First-principles data

| Crystal | Space group | Case | Theory | Remark | Result |
|---|---|---|---|---|---|
| 4H-silicon carbide | P63mc | Ti–O complex (TiSi–OC), 4H polytype, charge -1, spin 1/2, on the hexagonal site of C and the quasi-cubic site of Si, about Cs symmetry, nucleus: Ti with 1 O at 2.04 Å, 3 C at 2.07 to 2.30 Å and 1 Si at 2.61 Å, part of the defect and with the most spin | PBEsol on HSE06 geometries | - | Voronoi spin population of the atom 0.646 electrons |
| ferroelectric orthorhombic hafnia | - | In replacing Hf (InHf), charge +1, spin 1, about C1 symmetry, nucleus: Hf with 7 O at 2.04 to 2.21 Å, 2.18 Å from the atom with the most spin | r2SCAN on HSE06 geometries | a lower, rearranged state exists; the electron may be partly the host's own | Voronoi spin population of the atom -0.015 electrons |
| diamond cubic silicon | Fd-3m | Cr–Ga complex (Cr_{i}–Ga_{Si}), charge 0, spin 5/2, about C3v symmetry, nucleus: Ga with 4 Si at 2.33 to 2.47 Å and 1 Cr at 2.51 Å, part of the defect, 2.51 Å from the atom with the most spin | HSE06 | - | Voronoi spin population of the atom 0.060 electrons; integrated s spin density inside the atomic PAW sphere -0.006 electrons; l = 1 component of the spin population in the atom's PAW sphere 0.026 electrons; N_d↑ − N_d↓ in the atom's PAW sphere 0.014 electrons |
| theta-aluminum oxide | - | Si–Si complex (SiAl–SiAl), charge +1, spin 1/2, on the Al site with 4 O at a mean 1.77 Å and the Al site with 4 O at a mean 1.77 Å, about Cs symmetry, nucleus: O with 1 Si at 1.67 Å and 2 Al at 1.92 Å, 1.67 Å from the atom with the most spin, mean of 2 alike | r2SCAN on HSE06 geometries | this charge is never the stable one | Voronoi spin population of the atom 0.056 electrons |
| monoclinic zirconium dioxide | - | Te replacing O (TeO), charge +1, spin 1/2, on the O site with 3 Zr at a mean 2.09 Å, about C1 symmetry, nucleus: Te with 2 O at 2.40 to 2.64 Å and 4 Zr at 2.60 to 2.96 Å, part of the defect and with the most spin | DD-PBE0 on HSE06 geometries | this charge is never the stable one | Voronoi spin population of the atom 0.445 electrons |
| HfZrO4 | Pc | Al on Zr's site next to Ti on Hf's site, polar orthorhombic phase, Hf and Zr in alternate (001) planes, charge -2, spin 1/2, about C1 symmetry, nucleus: Zr with 7 O at 2.05 to 2.23 Å, 3.4 Å from the atom with the most spin | DD-PBE0 on HSE06 geometries | - | Voronoi spin population of the atom 0.003 electrons |